crystal, space group, method, result
Ba₂LaPuO₆, No. 14, r2SCAN+U, 5p-projected electron count per Ba site in the occupied bands 5.9; occupied Ba 5p band center relative to the valence band maximum -11.15 eV; 5d-projected electron count per La site in the occupied bands 1.3; occupied La 5d band center relative to the valence band maximum -2.46 eV; 4f-projected electron count per La site in the occupied bands 0.3; occupied La 4f band center relative to the valence band maximum -1.52 eV
CuVS₂, No. 160, r²SCAN, convex hull distance ΔE_hull 104 meV per atom; E_coh 4.44 eV/atom; crystal density 4.82 g/cm^3
Mg₅Pd₄Au, No. 123, r²SCAN, CIELAB lightness 85; CIE 1976 a* coordinate 6; color parameter b* 3; CIELAB chroma 7
TeI₃Br, No. 31, r2SCAN+rVV10, nearest-neighbour bond length d(Te–Br) 2.56 Å; nearest-neighbour bond length d(Te–I) 2.80 Å
K2YbMgBi2, P-4m2, r2SCAN+rVV10, electron DOS mass m_de 0.43 m_e; effective conduction band density of states (300 K) 7.2e+18 per cm³; energy separation to the next conduction band 0.54 eV; energy separation ΔE to the next valence band 0.00 eV
ordered Ba₁.₅Ca₀.₅PbO₃, No. 164, r²SCAN, effective mass of conduction electrons within the a–b plane 0.50 m_e; effective electron mass in the c direction 0.97 m_e
Ba2YCu2CoO7, Pmmm, r2SCAN+U, 44 component of the elastic stiffness tensor in Voigt notation 52.7 GPa; 55 component of the elastic stiffness tensor in Voigt notation 41.1 GPa; 66 component of the elastic stiffness tensor in Voigt notation 97.2 GPa
HfPdAs₂, No. 129, r²SCAN, real part ε_1 of the complex permittivity for 633 nm light -7.0; ε″(633 nm) 20
α-TeO₂, No. 92, r²SCAN, EFG V_zz (Te) -49.6 ×10²¹ V/m²; Te quadrupolar asymmetry parameter η_Q 0.42; EFG V_zz (O) 12.9 ×10²¹ V/m²; O quadrupolar asymmetry parameter η_Q 0.44; abs(C_Q) for O 7.96 MHz; highest O NQR frequency 2.31 MHz
Co₂RhSe₆, No. 12, r²SCAN, CIELAB lightness 78; CIE 1976 a* coordinate -3; color parameter b* 3; CIELAB chroma 4
Nb₆RuAu, No. 200, r²SCAN, 4d-projected electron count per Nb site in the occupied bands 4.2; mean energy of the filled niobium 4d states measured from the Fermi level -2.10 eV; 4d-projected electron count per Ru site in the occupied bands 7.2; mean energy of the filled ruthenium 4d states measured from the Fermi level -2.68 eV; 5d-projected electron count per Au site in the occupied bands 9.4; mean energy of the filled gold 5d states measured from the Fermi level -5.76 eV
C₁₄H₂₄AuKN₂O₆S₂, No. 2, r2SCAN+rVV10, formation energy per atom -0.30 eV/atom
Ta₃Fe₂₀B₆, No. 225, r²SCAN, B local moment -0.20 μ_B
CaCuScTeSe2, Cmcm, r²SCAN, atomic volume 23.9 Å³/atom
Sc₃Mg₅, No. 229, r²SCAN, EFG V_zz (Sc) 2.78 ×10²¹ V/m²; Sc quadrupolar asymmetry parameter η_Q 0.00; abs(C_Q) for Sc 14.8 MHz; highest Sc NQR frequency 3.17 MHz
Fe₂Ir, No. 63, r²SCAN, Ir-projected spin moment magnitude from a calculation with spin-orbit coupling 0.92 μ_B; total spin moment M_spin with spin–orbit coupling (SOC) 6.99 μB per formula unit
NaCa₂MoF₈, No. 65, r2SCAN+U, computed E_gap 4.85 eV
C₁₃H₁₃AgN₂O₂S, No. 2, r2SCAN+rVV10, Pugh's ratio B/G 1.96; longitudinal acoustic velocity 3.54 km/s; transverse sound velocity 1.95 km/s; mean acoustic wave velocity 2.18 km/s; Debye temperature θ_D 301 K; amorphous limit of the lattice thermal conductivity 0.90 W m⁻¹ K⁻¹
Sc2PdPtSb2, Pm, r²SCAN, energy separation ΔE to the next valence band 0.00 eV
Zr₃Ir₂PtAl₃, No. 189, r²SCAN, spectral reflectance R(λ) at 450 nm 51 %; spectral reflectance R(λ) at 550 nm 57 %; spectral reflectance R(λ) at 633 nm 57 %; spectral reflectance R(λ) at 650 nm 56 %
Sr₂IrN₂, No. 139, HSE06, maximum absolute site-projected moment within Ir spheres 0.28 μ_B
TaCo₂Cu, No. 123, r²SCAN, real part ε_1 of the complex permittivity for 633 nm light 6.9; ε″(633 nm) 37
K₃PuO₄, No. 65, r²SCAN, convex hull distance ΔE_hull 0.0 meV per atom; E_coh 4.49 eV/atom; crystal density 5.02 g/cm^3; DFT+SOC formation energy -2.382 eV/atom
PuSn₂Sb, No. 123, r2SCAN+rVV10, EFG V_zz (Sn) 18.6 ×10²¹ V/m²; Sn quadrupolar asymmetry parameter η_Q 0.22; EFG V_zz (Sb) 29.0 ×10²¹ V/m²; Sb quadrupolar asymmetry parameter η_Q 0.01; abs(C_Q) for Sb 381 MHz; highest Sb NQR frequency 114 MHz